Relaxed structures from a DFT study of interstitial O near the interface of amorphous HfO2 on amorphous In2O3

They can include metastable forms and reference structures, such as a clean host or a free molecule. Learned potentials proposed many of the starting structures, and made any amorphous part.

A periodic cell (Hf80In104O317), relaxed in HSE06:
501
Lattice="11 11 0 -11 11 0 0 0 26.2338" pbc="T T T"
O -0.135 9.504 0.016
O -0.131 20.502 0.02
Hf -3.286 8.126 0.234
Hf 7.715 8.117 0.238
Hf -5.403 5.488 0.319
O -1.487 7.189 0.317
O -5.223 9.471 0.317
O 5.775 9.469 0.313
Hf -5.425 16.501 0.33
O -1.481 18.179 0.313
O -0.05 4.535 0.385
O -0.03 15.54 0.397
In 1.778 5.642 0.515
O 3.867 6.436 0.514
In 1.797 16.647 0.519
O 3.888 17.428 0.509
O -9.982 11.853 0.587
O 1.004 11.86 0.594
In -1.197 11.229 0.679
In 9.805 11.225 0.67
O -3.296 11.872 0.774
O 7.703 11.873 0.766
O 2.676 3.665 0.991
O 2.684 14.661 0.995
O -8.268 9.708 1.116
O 2.705 9.703 1.113
In -6.791 8.291 1.331
In 4.202 8.303 1.332
In 0.714 2.897 1.417
In -5.307 11.358 1.421
In 5.689 11.359 1.414
In 0.717 13.898 1.425
O -4.492 7.115 1.59
O 6.497 7.123 1.607
O -7.245 12.3 1.625
O 3.745 12.287 1.618
O -2.369 9.376 1.676
O 8.629 9.361 1.681
O -1.139 1.973 1.949
In -0.267 8.312 1.876
In -0.257 19.303 1.878
O 1.477 7.16 2.032
O -1.145 12.97 1.974
In 7.894 13.861 2.039
O 1.525 18.19 2.027
In -3.098 13.88 2.052
O -5.423 15.603 2.108
O 5.568 15.614 2.104
In -8.922 11.168 2.455
In 2.066 11.164 2.46
O -4.898 13.018 2.671
O 6.079 13.028 2.657
In -6.802 14.09 2.693
In 4.19 14.088 2.683
O 0.918 4.685 2.88
O 0.962 15.708 2.89
O -2.729 15.756 2.951
O 0.225 21.112 3.045
O 0.214 10.108 3.054
O -2.818 4.688 3.157
O 1.292 1.941 3.308
O -6.728 7.544 3.344
O 4.187 7.61 3.33
In -3.523 9.315 3.342
In 7.443 9.27 3.328
O -5.394 10.242 3.286
O 5.601 10.245 3.27
O 1.291 12.946 3.311
In -4.629 6.038 3.431
In -4.451 16.933 3.413
In -0.882 5.356 3.581
In -0.866 16.328 3.585
In 2.365 6.465 3.735
O -0.986 7.436 3.7
In 2.372 17.452 3.733
O -0.94 18.426 3.709
In -0.763 1.521 3.996
In -0.772 12.547 4.015
O 3.467 4.547 4.124
O 8.204 13.029 4.117
O 3.487 15.553 4.124
O -2.789 13.148 4.186
O 7.16 7.608 4.413
O -3.851 7.66 4.419
O -8.347 10.6 4.516
O 2.628 10.605 4.527
In 1.579 3.608 4.61
In -4.691 12.022 4.626
In 6.293 11.988 4.61
In 1.609 14.603 4.618
O -6.671 13.072 4.667
O 4.302 13.069 4.655
In -6.779 9.1 4.814
In 4.187 9.106 4.816
O -0.605 3.483 4.888
O -3.114 10.54 4.949
O -0.545 14.5 4.9
In 0.75 9.608 5.03
O 7.863 10.467 4.952
In 0.772 20.596 5.011
O 2.206 8.066 5.226
O 2.244 19.068 5.202
In -2.894 3.755 5.308
O -4.684 5.116 5.383
O -4.614 16.044 5.399
O 1.279 5.606 5.492
O 1.32 16.616 5.507
In -2.096 7.557 5.567
In -2.796 14.669 5.622
O -1.804 16.536 5.649
In -2.074 18.557 5.552
O -0.33 0.466 5.698
O -1.818 5.544 5.668
O -0.346 11.484 5.713
In -6.248 14.769 5.83
In 4.746 14.766 5.823
O 5.053 10.749 6.136
In -7.824 11.913 6.138
In 3.179 11.912 6.145
O -5.949 10.739 6.164
O 6.641 13.491 6.225
O -4.366 13.435 6.303
O 1.778 2.545 6.38
O -0.703 8.904 6.432
O 1.788 13.557 6.407
O -0.665 19.887 6.424
O -6.409 7.984 6.627
O 4.597 7.996 6.61
In 8.962 10.541 6.67
In -2.062 10.553 6.706
In -0.225 4.841 6.82
In -0.193 15.882 6.823
In 2.594 6.753 6.894
In 2.619 17.759 6.896
In 5.971 6.405 7.148
O -3.427 7.9 7.138
O 7.597 7.89 7.123
O 4.133 5.287 7.156
In -5.039 6.397 7.185
O 4.13 16.269 7.183
In 0.299 1.605 7.544
In 0.298 12.612 7.545
O -6.853 13.402 7.483
O 4.175 13.396 7.472
O -1.315 14.177 7.537
O -9.146 10.927 7.619
O 1.849 10.933 7.618
O -1.198 3.16 7.655
In -5.356 9.421 7.885
In 5.664 9.425 7.862
In 6.001 12.472 7.928
O 7.371 10.822 8.05
In -5.047 12.44 7.975
O 1.509 5.014 8.073
O -3.637 10.804 8.115
O 1.511 15.996 8.082
O -1.186 6.03 8.446
O 1.498 7.705 8.358
O -0.918 11.131 8.41
O 10.091 11.1 8.395
O -1.158 17.014 8.439
O 1.526 18.685 8.374
In 0.416 20.396 8.541
In 2.917 3.645 8.603
O -3.814 5.202 8.602
In 0.404 9.423 8.562
In 2.935 14.638 8.586
O -3.792 16.182 8.571
O -6.342 10.979 9.024
O 4.673 10.985 8.981
In -2.801 18.241 9.034
In -2.814 7.28 9.054
O -5.054 7.748 9.097
O 5.951 7.732 9.062
O 1.472 2.166 9.357
In -2.008 4.06 9.366
O 1.489 13.164 9.352
In -1.986 14.991 9.384
In 0.62 6.175 9.525
In 0.636 17.151 9.544
O -1.402 8.857 9.649
In -8.337 11.381 9.615
In 2.685 11.382 9.615
O -1.377 19.812 9.616
O -4.588 13.346 9.748
O 6.432 13.331 9.734
In 8.595 10.835 10.007
O 4.062 4.427 10.062
In -2.412 10.877 10.074
O 4.059 15.399 10.072
In -4.925 15.407 10.166
In 6.064 15.388 10.186
O -9.559 9.914 10.382
O 1.449 9.924 10.376
O -0.28 15.478 10.437
O -0.3 4.515 10.466
O -1.662 1.823 10.611
O -1.609 12.872 10.586
O 6.662 10.02 10.775
O -4.407 10.048 10.881
In 5.529 11.798 10.931
In -5.515 11.87 10.991
In 0.289 2.633 11.12
In 5.719 8.017 11.143
O -3.037 18.327 11.131
O -3.073 4.275 11.24
O -3.045 7.318 11.152
In -5.295 7.996 11.181
In 0.406 13.657 11.181
O -3.065 15.295 11.238
O -7.376 7.403 11.267
O 3.625 7.438 11.259
O 3.57 12.192 11.345
O -7.484 12.256 11.328
O 0.599 7.057 11.362
O 0.604 18.049 11.377
O -5.19 5.873 11.707
O 5.817 5.9 11.674
In -1.235 8.232 11.722
In -1.217 19.222 11.697
O 1.976 4.276 11.844
In 2.031 8.587 11.859
O 1.97 15.274 11.865
In 2.046 19.569 11.852
In 3.761 5.44 11.956
O 9.024 10.194 12.047
In 3.748 16.396 11.972
O -2.015 10.194 12.121
O -4.124 12.214 12.428
In -2.611 13.602 12.402
In 8.304 13.561 12.395
O 6.785 12.143 12.494
In 0.282 5.317 12.687
In -3.292 5.852 12.71
In 0.317 16.331 12.742
In -3.294 16.877 12.688
O 0.877 1.446 12.776
O -0.758 3.564 12.944
O 1.002 12.491 12.852
In -8.133 13.533 12.92
O -0.722 14.578 12.951
In 2.983 13.39 13.052
O -6.431 14.688 13.087
O 4.571 14.686 13.118
O -5.13 8.633 13.214
O 5.862 8.678 13.172
O 0.232 8.953 13.171
In 7.211 10.247 13.246
In -3.917 10.306 13.192
O 0.241 19.986 13.18
O -1.407 6.697 13.27
O -1.414 17.724 13.264
In 10.397 10.872 13.441
O 3.122 9.083 13.541
O -7.891 9.052 13.553
In -0.736 10.73 13.691
O -1.712 12.521 14.035
O 9.219 12.495 14.021
O -3.726 14.475 14.129
O 7.247 14.498 14.113
O 4.059 6.063 14.151
O -6.29 11.696 14.163
O 4.055 17.067 14.184
O 1.626 3.762 14.376
O 1.637 14.823 14.4
O 0.942 6.309 14.451
O -7.637 12.105 14.527
O -4.163 16.996 14.547
O 0.894 17.361 14.493
O -4.15 6.014 14.577
O 3.654 12.051 14.593
Hf 0.102 2.553 14.655
Hf -6.482 8.089 14.741
Hf 4.521 8.085 14.709
Hf 0.158 13.551 14.656
O 8.898 9.277 14.77
In -8.845 10.331 14.827
In 2.256 10.461 14.783
Hf -5.519 15.289 14.766
Hf 5.461 15.343 14.791
Hf -0.445 7.731 14.934
O -1.959 9.244 14.876
Hf -0.519 18.796 14.923
O 0.466 0.464 15.186
O -3.926 11.272 15.167
O 6.92 11.316 15.153
O 0.511 11.464 15.221
Hf 2.493 5.432 15.478
Hf 2.458 16.463 15.499
Hf -3.017 13.217 15.596
Hf 7.931 13.222 15.584
O -1.327 3.596 15.66
O 1.105 8.764 15.681
O -1.287 14.609 15.668
O 1.069 19.728 15.726
O 6.147 8.361 15.843
O 3.675 3.841 15.926
O -4.871 8.362 15.895
O -7.188 9.772 16.05
O 3.847 9.751 16.039
O 3.667 14.893 15.971
O -1.651 6.483 16.215
Hf -5.986 11.567 16.178
Hf 4.932 11.636 16.163
O -5.042 13.582 16.238
O 5.919 13.615 16.217
O -1.68 17.509 16.2
O 3.317 7.185 16.268
O 3.3 18.207 16.295
Hf -3.774 6.858 16.434
Hf -3.79 17.84 16.409
Hf 8.171 10.13 16.545
O 0.881 2.385 16.647
Hf -2.738 10.139 16.604
O -1.804 11.941 16.635
O 9.118 11.925 16.619
O -5.238 5.401 16.69
O 0.927 13.398 16.652
O -5.24 16.367 16.657
O -0.849 20.731 17.196
Hf -1.589 4.699 17.285
O 1.756 5.041 17.322
Hf 2.276 8.543 17.321
O -0.773 9.766 17.297
Hf -1.572 15.714 17.279
O 1.725 16.064 17.346
Hf 2.238 19.512 17.382
Hf 0.059 0.681 17.464
O -2.984 3.248 17.471
O -4.7 10.682 17.452
O 6.25 10.678 17.453
Hf 0.117 11.697 17.498
O -2.951 14.255 17.476
Hf 2.586 3.062 17.607
O -7.318 12.18 17.592
O 3.719 12.195 17.632
Hf 2.585 14.111 17.63
O -2.983 8.378 17.721
O 7.965 8.383 17.708
O -9.37 10.419 17.829
O 1.699 10.444 17.823
Hf -4.748 15.003 17.971
Hf 6.243 15.022 17.989
O 0.695 7.474 18.115
O -3.307 5.637 18.239
O -3.318 16.64 18.22
O 0.641 18.485 18.159
O -6.583 14.446 18.542
O 4.418 14.456 18.569
O -0.373 4.432 18.782
O -0.384 15.434 18.802
Hf -0.963 8.597 18.917
O -2.602 10.431 18.915
O 8.398 10.409 18.908
Hf -1.047 19.631 18.873
O 1.504 1.623 18.99
O 1.524 12.633 19.011
O -0.923 1.535 19.092
Hf -4.44 9.679 19.139
Hf 6.544 9.681 19.126
O -0.901 12.536 19.114
O -7.792 9.022 19.172
O 3.213 8.998 19.166
Hf 1.233 5.795 19.319
Hf -8.051 11.148 19.335
O -5.125 7.822 19.36
O 5.87 7.82 19.361
Hf 2.962 11.137 19.362
Hf 1.201 16.81 19.361
O 2.135 3.859 19.595
O 3.167 6.213 19.594
O 2.135 14.882 19.619
O 3.134 17.266 19.572
O -6.017 10.743 19.892
O 4.977 10.73 19.922
O -1.963 18.196 19.947
O -1.968 7.202 19.963
Hf 0.253 2.904 20.129
Hf 0.254 13.91 20.148
O -4.841 15.458 20.063
O 6.16 15.463 20.082
Hf -3.841 6.39 20.224
Hf -3.84 17.383 20.207
O -0.478 9.923 20.32
O -0.497 20.915 20.298
Hf 4.03 7.647 20.491
Hf -6.976 7.663 20.494
Hf -2.065 11.602 20.482
Hf 8.926 11.598 20.478
Hf -6.898 14.67 20.498
Hf 4.101 14.657 20.524
O 0.47 7.451 20.584
O 0.482 18.428 20.643
O -3.787 12.794 20.656
O 7.209 12.798 20.659
O -7.307 12.7 20.785
O 3.693 12.696 20.809
O -3.868 10.222 21.12
O 7.143 10.229 21.117
O 0.309 4.907 21.158
O -9.035 10.72 21.214
O 1.974 10.713 21.227
O 0.297 15.902 21.184
O -2.56 5.124 21.321
O -2.569 16.128 21.32
O -1.399 2.47 21.383
O -1.401 13.476 21.392
O 5.489 6.642 21.495
O -5.524 6.652 21.495
Hf -5.382 11.777 21.538
Hf 5.628 11.77 21.559
Hf 0.859 20.088 21.746
Hf -1.087 6.523 21.839
Hf 0.871 9.078 21.752
Hf -3.55 14.49 21.868
Hf 7.448 14.495 21.869
Hf -1.097 17.528 21.851
O 1.11 2.453 21.988
O 3.202 4.693 21.975
O 2.792 8.05 22.032
O 1.106 13.453 22.005
O 3.198 15.7 21.983
O -3.2 18.578 22.045
O 2.79 19.057 22.037
O -3.206 7.574 22.051
O -5.624 13.864 22.152
O 5.378 13.86 22.17
O -1.697 11.107 22.429
O 9.308 11.107 22.423
O -0.983 8.501 22.657
O -0.986 19.507 22.664
O -6.728 10.933 22.754
O 4.272 10.93 22.765
Hf -8.514 12.058 22.801
Hf 2.487 12.057 22.814
Hf -2.97 9.542 22.911
Hf 8.035 9.537 22.909
Hf 1.334 4.437 22.983
Hf 1.325 15.434 23.006
O 0.713 6.47 23.132
O -4.549 4.793 23.213
O -4.544 15.785 23.219
O 0.691 17.459 23.174
Hf -0.758 1.761 23.306
Hf -0.765 12.761 23.316
Hf -4.573 6.819 23.375
Hf 6.44 6.81 23.372
O -2.778 2.794 23.564
O -4.217 11.311 23.585
O 6.788 11.317 23.579
O -2.785 13.772 23.554
Hf -6.563 15.379 23.614
Hf 4.433 15.382 23.62
O -4.861 8.838 23.675
O 6.144 8.836 23.671
O 1.154 9.019 23.837
O -10.167 11.575 23.821
O 0.831 11.573 23.831
O -7.988 13.803 23.816
O 3.006 13.807 23.823
O 1.153 20.021 23.835
O -1.691 6.239 23.934
O -1.716 17.244 23.94
O -0.213 3.627 23.987
O 4.529 6.427 23.951
Hf 2.602 7.296 24.003
O -0.224 14.628 24.005
O 4.524 17.428 23.957
Hf 2.6 18.301 24.005
O 2.487 5.207 24.497
O 2.488 16.209 24.51
Hf -5.983 10.313 24.567
Hf 5.015 10.3 24.57
Hf -0.541 7.86 24.699
Hf -0.537 18.857 24.701
O -2.427 8.987 24.815
O 8.572 8.987 24.821
O -7.505 8.915 24.943
O 3.492 8.913 24.945
O -7.859 11.442 24.884
O 3.139 11.442 24.888
O -1.629 12.122 25.069
O 9.371 12.126 25.063
Hf -3.566 12.741 25.127
Hf 7.432 12.738 25.119
In -1.601 4.65 25.272
In -1.598 15.67 25.301
O -4.107 6.562 25.389
O -4.12 17.56 25.399
Hf -9.246 10.124 25.539
Hf 1.745 10.13 25.538
O -6.032 14.889 25.519
O 4.976 14.877 25.516
O 1.24 7.309 25.589
O -5.527 12.13 25.627
O 5.474 12.125 25.621
O 1.251 18.325 25.602
In -7.457 13.255 25.883
In 3.543 13.25 25.885
O -3.171 3.594 26.217
O -3.159 14.579 26.203

A periodic cell (Hf80In104O317, charge -1, net moment 1 μB), relaxed in HSE06:
501
Lattice="11 11 0 -11 11 0 0 0 26.2338" pbc="T T T"
O -0.124 9.5 0.04
O -0.129 20.497 0.027
Hf -3.291 8.126 0.245
Hf 7.719 8.124 0.242
O -1.491 7.175 0.306
O -5.222 9.461 0.302
O 5.789 9.465 0.29
Hf -5.448 16.519 0.341
O -1.484 18.167 0.298
O -0.014 4.538 0.406
Hf -5.43 5.511 0.358
O -0.009 15.548 0.414
O 3.854 6.467 0.531
O 3.871 17.457 0.53
In 1.774 5.682 0.598
In -1.172 11.234 0.631
In 9.824 11.233 0.624
O -9.959 11.851 0.572
O 1.057 11.851 0.574
In 1.789 16.683 0.58
O -3.268 11.848 0.744
O 7.732 11.85 0.732
O 2.707 3.676 0.996
O 2.715 14.675 0.994
O -8.266 9.708 1.1
O 2.744 9.704 1.111
In 0.756 2.897 1.423
In -6.779 8.311 1.379
In 4.245 8.315 1.385
In -5.277 11.353 1.404
In 5.731 11.353 1.397
In 0.766 13.903 1.428
O -4.483 7.122 1.632
O 6.508 7.14 1.632
O -7.224 12.288 1.609
O 3.786 12.287 1.607
O -2.354 9.338 1.701
O 8.651 9.337 1.695
O -1.1 1.954 1.907
In -0.285 8.333 1.922
O -1.085 12.956 1.901
In -0.27 19.327 1.915
In -3.045 13.846 2.04
In 7.948 13.858 2.041
O 1.484 7.231 2.086
O -5.435 15.633 2.115
O 5.573 15.619 2.131
O 1.505 18.227 2.076
In -8.893 11.161 2.452
In 2.116 11.161 2.458
O -4.886 13.042 2.617
O 6.119 13.031 2.621
In -6.803 14.091 2.69
In 4.198 14.083 2.7
O 1.006 4.745 2.89
O 1.02 15.746 2.899
O -2.7 4.719 2.989
O -2.709 15.695 3.028
O 0.219 10.166 3.102
O 0.232 21.145 3.093
O 5.659 10.218 3.242
O 1.352 1.951 3.293
O -5.329 10.226 3.25
O 1.369 12.953 3.293
In -4.41 5.913 3.438
O -6.801 7.601 3.36
O 4.198 7.599 3.363
In -3.5 9.222 3.378
In 7.49 9.218 3.363
In -4.419 16.916 3.43
In -0.831 5.329 3.627
In -0.824 16.32 3.622
O -0.964 7.431 3.745
O -0.956 18.416 3.733
In 2.36 6.466 3.791
In 2.361 17.457 3.792
In -0.716 1.445 3.935
In -0.701 12.416 3.928
O -2.734 12.983 4.076
O 8.255 13.023 4.096
O 3.481 4.54 4.16
O 3.487 15.531 4.173
O -3.808 7.574 4.475
O 7.206 7.571 4.466
O -8.304 10.567 4.494
O 2.686 10.573 4.504
In -4.649 11.972 4.542
In 6.348 11.975 4.555
O -6.646 13.049 4.624
O 4.361 13.041 4.636
In 1.577 3.618 4.653
O -0.565 14.406 4.738
In 1.574 14.613 4.665
O -0.563 3.424 4.768
In -6.762 9.071 4.858
In 4.23 9.076 4.854
O 7.911 10.46 4.949
O -3.087 10.442 4.982
In 0.815 9.604 5.077
In 0.827 20.605 5.068
O 2.246 8.047 5.3
O 2.253 19.04 5.303
O -4.569 5.019 5.403
O -4.58 16.031 5.39
In -2.678 3.571 5.541
In -2.666 14.567 5.497
O 1.263 5.591 5.56
In -2.029 7.509 5.64
O 1.263 16.583 5.571
In -2.021 18.494 5.632
O -0.298 0.456 5.685
O -1.759 5.482 5.682
O -0.288 11.454 5.7
O -1.743 16.47 5.688
In 4.803 14.75 5.799
In -6.2 14.757 5.787
O -5.876 10.74 6.125
O 5.115 10.729 6.132
In -7.779 11.899 6.097
In 3.222 11.895 6.116
O -4.3 13.417 6.161
O 6.695 13.404 6.198
O 1.821 2.533 6.403
O 1.824 13.534 6.418
O -0.629 8.87 6.473
O -0.625 19.871 6.452
O -6.329 7.957 6.629
O 4.663 7.954 6.616
In -1.986 10.526 6.699
In 9.006 10.518 6.668
In -0.234 4.931 7.025
In 2.615 6.716 6.984
In 2.617 17.713 6.99
In -4.965 6.346 7.139
In 6.033 6.352 7.121
In -0.23 15.929 7.055
O 4.185 5.239 7.198
O -3.383 7.85 7.191
O 7.62 7.868 7.179
O 4.196 16.237 7.209
O -1.355 3.093 7.418
O -6.77 13.373 7.417
O 4.229 13.372 7.434
O -1.344 14.079 7.396
In 0.347 1.551 7.517
O -9.095 10.876 7.527
In 0.357 12.545 7.54
O 1.916 10.885 7.563
In -4.983 12.343 7.761
In 6.011 12.355 7.816
In -5.237 9.325 7.882
In 5.759 9.325 7.868
O 1.584 4.982 8.118
O -3.578 10.754 8.091
O 7.421 10.757 8.064
O 1.6 16.003 8.133
O -0.926 6.399 8.363
O -0.844 11.061 8.411
O 10.153 11.056 8.382
O -0.896 17.431 8.355
In 2.977 3.576 8.542
O 1.657 7.644 8.546
O -3.703 16.159 8.548
O -3.718 5.132 8.591
In 0.361 9.23 8.614
In 2.979 14.584 8.551
O 1.688 18.657 8.563
In 0.354 20.209 8.584
O 4.728 10.935 8.924
O -6.282 10.952 8.891
In -2.733 7.134 9.1
O -5.029 7.645 9.118
O 5.948 7.631 9.092
In -2.725 18.135 9.085
O 1.539 2.106 9.323
In -2.264 3.45 9.346
In -2.265 14.427 9.311
O 1.563 13.114 9.35
In -8.321 11.274 9.51
O -4.344 13.396 9.461
O 6.627 13.364 9.546
In 2.691 11.279 9.553
In 0.717 5.991 9.721
O -1.461 8.87 9.741
In 0.73 17.015 9.743
O -1.445 19.837 9.704
O -0.473 15.245 9.892
O -0.482 4.237 9.968
In 8.644 10.764 10.004
O 4.096 4.147 10.144
In -2.384 10.777 10.09
In -4.923 15.477 10.115
O 4.062 15.16 10.18
In 6.048 15.453 10.154
O -9.602 9.922 10.367
O 1.429 9.895 10.387
O -1.702 1.742 10.603
O -1.659 12.742 10.598
In -5.385 11.871 10.685
O -4.413 10.011 10.82
O 6.659 9.956 10.795
In 5.64 11.779 10.752
In 0.451 2.798 11.114
In 5.659 7.928 11.147
In 0.447 13.871 11.104
O -3.071 7.249 11.19
In -5.324 7.964 11.176
O -7.343 12.066 11.191
O -3.123 15.251 11.217
O -3.086 18.256 11.177
O -3.158 4.218 11.272
O 3.56 7.36 11.291
O 3.686 12.023 11.257
O 3.575 18.412 11.277
O 0.418 7.12 11.411
O 0.439 18.159 11.441
O 1.692 4.728 11.467
O 1.673 15.802 11.496
O 5.745 5.824 11.719
O -5.256 5.854 11.72
In -1.342 8.252 11.829
In -1.337 19.235 11.826
In 1.978 19.586 11.838
In 3.669 5.328 11.942
In 1.961 8.534 11.865
In 3.664 16.401 11.96
O 8.951 10.227 12.088
O -2.184 10.184 12.246
O -4.227 12.315 12.293
O 6.694 12.186 12.447
In 8.29 13.54 12.395
In -2.626 13.603 12.373
In -3.321 5.798 12.725
In -3.32 16.797 12.731
O 1.163 1.692 12.786
O -0.755 3.611 12.822
O 1.176 12.783 12.759
O -0.744 14.684 12.808
In 0.27 5.425 12.895
In 3.217 13.109 12.946
In -7.693 12.919 13.032
In 0.249 16.506 12.982
O 5.771 8.654 13.145
O -6.625 14.652 13.145
O 4.422 14.713 13.126
O -5.2 8.635 13.196
In 7.059 10.254 13.157
In -4.183 10.429 13.154
O 0.149 9.015 13.252
O 0.15 20.012 13.33
O -1.462 6.696 13.393
O -1.509 17.744 13.402
O -7.958 9.096 13.528
O 3.062 9.043 13.553
In 10.112 10.753 13.711
In -0.952 10.698 13.839
O -6.172 11.567 14.014
O -1.683 12.624 13.984
O 9.234 12.579 14.005
O -3.775 14.528 14.085
O 7.173 14.455 14.125
O 4.043 6.057 14.183
O 4.012 17.096 14.189
O 1.441 4.096 14.339
O 1.502 15.111 14.277
Hf 0.182 2.607 14.539
O 1.012 6.559 14.497
Hf 0.198 13.636 14.548
O -4.163 5.977 14.593
O 3.674 11.954 14.585
O -4.251 17.013 14.573
Hf -6.54 8.126 14.741
Hf 4.493 8.087 14.704
O 8.726 9.326 14.672
In -8.883 10.388 14.805
In 2.194 10.414 14.787
Hf -5.598 15.327 14.771
Hf 5.409 15.35 14.805
O 0.794 17.51 14.751
Hf -0.473 7.795 15.023
O -2.006 9.231 15.011
O -7.929 12.236 15.012
O -3.896 11.345 15.142
O 6.859 11.337 15.126
O 0.505 11.533 15.093
O 0.378 0.505 15.18
Hf -0.568 18.962 15.16
Hf 2.462 5.498 15.513
Hf 2.428 16.518 15.534
O -1.329 3.579 15.631
Hf 7.929 13.223 15.597
Hf -3.028 13.277 15.553
O -1.277 14.669 15.618
O 6.164 8.422 15.802
O 1.058 8.864 15.777
O 1.138 19.842 15.773
O 3.609 3.875 15.93
O -4.912 8.336 15.878
O 3.6 14.881 15.93
O -7.222 9.759 16.06
O 3.817 9.759 16.065
Hf -6.084 11.617 16.082
Hf 4.915 11.634 16.191
O -5.082 13.617 16.193
O 5.897 13.624 16.244
O -1.655 6.491 16.26
O 3.317 7.231 16.302
O -1.791 17.534 16.275
O 3.302 18.216 16.333
Hf -3.795 6.871 16.437
Hf -3.872 17.831 16.438
Hf 8.023 10.063 16.502
O 0.971 13.432 16.543
O 0.878 2.438 16.596
O 9.082 11.808 16.588
O -1.786 11.995 16.56
O -5.267 5.391 16.686
Hf -2.797 10.22 16.657
O -5.31 16.362 16.686
O -1.021 20.332 16.907
Hf -1.588 4.689 17.261
Hf -1.591 15.73 17.261
Hf 0.058 0.78 17.394
O 1.731 5.071 17.354
Hf 2.29 8.592 17.358
O -0.813 9.856 17.369
O -4.809 10.665 17.388
O -2.97 14.269 17.431
O 1.736 16.072 17.381
Hf 2.268 19.56 17.395
O -2.981 3.233 17.466
O 6.215 10.697 17.481
Hf 0.115 11.758 17.462
Hf 2.584 3.089 17.606
O -7.334 12.176 17.641
Hf 2.57 14.136 17.635
O -2.999 8.416 17.742
O 3.714 12.218 17.652
O 7.774 8.366 17.771
O 1.684 10.494 17.84
O -9.536 10.421 17.918
Hf -4.768 14.997 17.98
Hf 6.24 15.022 17.989
O 0.683 7.501 18.118
O 0.648 18.5 18.144
O -3.326 5.633 18.227
O -3.371 16.623 18.24
O -6.6 14.453 18.548
O 4.4 14.5 18.56
O -0.39 4.444 18.778
O 8.46 10.373 18.826
O -0.394 15.449 18.783
Hf -1.092 19.62 18.822
O 1.479 1.686 18.947
Hf -0.959 8.58 18.907
O -2.737 10.598 18.852
O -0.939 1.565 19.037
O 1.51 12.693 18.965
Hf -4.513 9.73 19.112
Hf 6.558 9.671 19.139
O -0.901 12.554 19.088
O 3.179 9.034 19.207
O -7.783 9.085 19.18
Hf 1.221 5.815 19.329
Hf -8.082 11.195 19.346
O -5.137 7.846 19.358
O 5.818 7.846 19.414
Hf 2.953 11.169 19.376
Hf 1.196 16.836 19.361
O 2.13 3.89 19.609
O 3.146 6.257 19.597
O 2.131 14.91 19.643
O 3.122 17.319 19.568
O 4.972 10.729 19.933
O -6.043 10.789 19.915
O -1.967 18.198 19.913
O -1.971 7.193 19.956
Hf 0.238 2.932 20.121
Hf 0.243 13.938 20.143
O -4.868 15.464 20.073
O 6.151 15.473 20.083
Hf -3.853 6.411 20.218
Hf -3.865 17.391 20.21
O -0.562 9.92 20.32
O -0.524 20.901 20.262
Hf 8.943 11.587 20.436
Hf -6.979 7.698 20.503
Hf 4.007 7.669 20.528
Hf -2.084 11.621 20.458
Hf -6.917 14.679 20.513
Hf 4.093 14.671 20.525
O 0.457 7.48 20.593
O 7.21 12.794 20.624
O -3.805 12.819 20.662
O 0.476 18.43 20.65
O -7.352 12.721 20.808
O 3.674 12.71 20.803
O -3.872 10.226 21.106
O 7.189 10.236 21.072
O 0.294 4.926 21.157
O 1.925 10.745 21.217
O -9.081 10.75 21.216
O 0.276 15.913 21.184
O -1.401 2.462 21.345
O -2.571 5.132 21.315
O -2.586 16.141 21.307
O -1.407 13.486 21.369
O 5.468 6.638 21.515
O -5.53 6.678 21.496
Hf -5.376 11.786 21.565
Hf 5.638 11.775 21.556
Hf 0.836 20.103 21.737
Hf -1.105 6.533 21.846
Hf 0.84 9.105 21.768
Hf 7.434 14.497 21.843
Hf -1.106 17.534 21.846
Hf -3.571 14.507 21.871
O 1.093 2.476 21.99
O 3.191 4.713 21.979
O -3.207 7.577 22.046
O 1.1 13.472 22.001
O 3.2 15.715 21.983
O -3.207 18.583 22.026
O 2.771 19.078 22.035
O 2.759 8.074 22.056
O -5.641 13.872 22.164
O 5.377 13.854 22.156
O -1.708 11.123 22.416
O 9.324 11.108 22.386
O -0.997 8.513 22.667
O -6.746 10.931 22.748
O 4.259 10.934 22.745
O -0.997 19.511 22.657
Hf -8.52 12.075 22.803
Hf 2.485 12.074 22.813
Hf 8.043 9.546 22.897
Hf -2.973 9.552 22.899
Hf 1.321 4.451 22.994
Hf 1.321 15.447 23.009
O 0.688 6.475 23.148
O -4.56 4.799 23.196
O -4.552 15.793 23.226
O 0.673 17.462 23.182
Hf -0.762 1.776 23.278
Hf -0.766 12.774 23.291
Hf -4.567 6.821 23.383
Hf 6.443 6.816 23.38
O 6.781 11.317 23.528
O -2.786 13.775 23.537
O 8.212 13.77 23.515
O 6.143 8.845 23.64
O -4.231 11.324 23.555
Hf -6.578 15.398 23.625
Hf 4.427 15.401 23.63
O -4.861 8.845 23.662
O -10.172 11.591 23.818
O 0.829 11.581 23.814
O -7.997 13.817 23.822
O 3.009 13.818 23.825
O 1.133 20.026 23.834
O -1.718 6.251 23.938
O 1.133 9.025 23.856
O -1.736 17.249 23.93
O -0.236 3.643 23.987
O 4.531 6.444 23.972
Hf 2.59 7.301 24.024
O -0.228 14.637 24.006
O 4.522 17.447 23.953
Hf 2.592 18.31 24.005
O 2.488 5.217 24.491
O 2.493 16.22 24.5
Hf -5.989 10.31 24.56
Hf 5.015 10.302 24.552
Hf -0.55 7.866 24.712
Hf -0.539 18.857 24.703
O -2.436 8.998 24.822
O 8.566 8.992 24.813
O -7.513 8.928 24.92
O 3.491 8.929 24.927
O -7.856 11.452 24.878
O 3.147 11.452 24.877
O -1.625 12.119 25.035
O 9.372 12.113 25.018
Hf -3.556 12.75 25.116
Hf 7.446 12.752 25.102
In -1.576 4.69 25.312
In -1.576 15.693 25.318
O -4.132 6.567 25.409
O -4.133 17.572 25.412
Hf -9.244 10.133 25.535
O -6.024 14.902 25.523
O 4.988 14.902 25.524
O 1.235 7.304 25.607
Hf 1.763 10.136 25.55
O -5.513 12.13 25.612
O 5.493 12.125 25.595
O 1.251 18.324 25.606
In -7.442 13.255 25.885
In 3.567 13.254 25.887
O -3.127 3.564 26.189
O -3.123 14.566 26.2
